Crystal  Space group  System  Theory  Remark  Substitutional energy [eV]
B1 O3 Rh1  R-3c, no. 167  Pb-on-Rh substitution (PbRh), 1 of 8 replaced  AM05  doubtful: it includes the strain energy of another functional's geometry  0.77